DFT (LDA) predicts that AlCsH4 in F-43m, no. 216 (remark: doubtful) has a hole effective mass (harmonic mean over directions) of 1.757 m_e.
DFT-PBEsol predicts that LuMgNS in P4/mmm, no. 123 (using the MgScNS cell parameters) has a frequency of the lowest Γ-point optical mode (negative values denote imaginary frequencies) of -204.8 cm⁻¹.
DFT-PBEsol gives LuBS3 in C2/m, no. 12 a volume of 16.9 Å³/atom.
DFT (r2SCAN) gives GaIn3As4 in P-3m1 (+1.5% shear strain between [1-100] and [0001]) (remark: without LO-TO splitting) a highest phonon wavenumber at q = 0 (without LO–TO splitting) of 151 cm⁻¹.
DFT-PBEsol predicts that PbSrSO6 in P312, no. 149 has a volume of 13.4 Å³/atom.
DFT-PBEsol gives CuMgP in P4/nmm, no. 129 (remark: doubtful: the gap is so narrow that the bands may be crossed or inverted) a theoretical bandgap energy of 0.08 eV.
r2SCAN+D3(BJ) gives Mo3HfN4 in Pm-3m, no. 221 a DOS near E_F (about ±0.2 eV) of 0.726 states/eV per atom.
DFT (LDA) predicts that Al3ZnY3Si2 in P-62m, no. 189 has a formation energy of -0.67 eV atom⁻¹.
vdW-DF2 predicts that CoSiN2 in P63/mmc, no. 194 has a DOS near E_F (about ±0.2 eV) of 0.749 states/eV per atom, a VRH shear modulus G of 90.72 GPa, an E_Hill of 230.7 GPa, a C11 of 218.7 GPa, a C12 of 81.29 GPa and a C13 of 130.7 GPa.
PET-OMat-S (machine-learned potential) gives Pd2LaMg2 in I4/mmm, no. 139 a formation energy of -0.66 eV atom⁻¹.
PET-OMat-S (machine-learned potential) predicts that Ag3AuLa2 in Pmm2, no. 25 has a formation energy of -0.46 eV atom⁻¹.
DFT (r2SCAN) gives Pd2Mo in Immm, no. 71 a DOS near E_F (about ±0.2 eV) of 0.659 states/eV per atom, an avg. Fermi velocity v_F of 4.797 10⁵ m/s, a Drude plasma energy ħω_p averaged over directions of 5.633 eV and a ⟨ρλ⟩ (orientational average) of 8.670 10⁻¹⁶ Ω m².
PET-OMat-S (machine-learned potential) gives Pb3ZrHf2 in Cmmm, no. 65 (remark: without LO-TO splitting) a highest phonon wavenumber at q = 0 (without LO–TO splitting) of 184 cm⁻¹.
PET-OMat-S+D3(BJ) (machine-learned potential) predicts that PtSn2S3Se3 in P3m1, no. 156 (-2.4% [0001] uniaxial strain) (remark: without LO-TO splitting) has a highest phonon wavenumber at q = 0 (without LO–TO splitting) of 320 cm⁻¹.
DFT-PBEsol gives Zr5TiSn2 in I4/mmm a formation energy of -0.39 eV atom⁻¹.
MS2 gives LiZrRhPb in F-43m a theoretical direct band gap of 1.887 eV.
PET-MAD-S 1.6 (machine-learned potential) predicts that Sn2Mg2P3As in C2, no. 5 has an incompressibility of 57 GPa.
hybrid DFT (HSE06) predicts that GaIn5P4Sb2 in C222, no. 21 (remark: without LO-TO splitting) has a highest phonon wavenumber at q = 0 (without LO–TO splitting) of 332 cm⁻¹.
r2SCAN+rVV10 predicts that HgMnMg2Te4 in P3m1, no. 156 (remark: not the ground state) has an electron effective mass m* of 0.15 m_e.
DFT-PBEsol predicts that alpha-ThSi2-type LaGe2 has a ρλ product along [001] of 14.37 10⁻¹⁶ Ω m².
hybrid DFT (HSE06) gives SiGe7 in P-4m2, no. 115 (-3% uniaxial deformation along [110], cell otherwise fixed) a frequency of the lowest Γ-point optical mode (negative values denote imaginary frequencies) of 74.03 cm⁻¹.
LDA (VWN) gives MoN in P63/mmc, no. 194 (-0.5% [0001] uniaxial strain) a DOS near E_F (about ±0.2 eV) of 0.388 states/eV per atom.
r2SCAN50+SOC gives BiCuK2 in Cmcm, no. 63 a theoretical direct band gap of 3.106 eV.
DFT (r2SCAN) predicts that WTaN in P4/nmm, no. 129 has a ρλ product along [001] of 77.08 10⁻¹⁶ Ω m².